First-principles data

Nb5TaC3 (R3, #146), neutral Ta self-interstitial, 36-atom supercell, referenced to the pure elements | r2SCAN+SOC | defect formation energy 7.20 eV
Al4Rh3 (R-3m, #166), neutral Al monovacancy (13-fold site), in the rhodium-rich limit, using a cell of 28 atoms | PET-MAD-S 1.6 (machine-learned potential) | defect formation energy 1.52 eV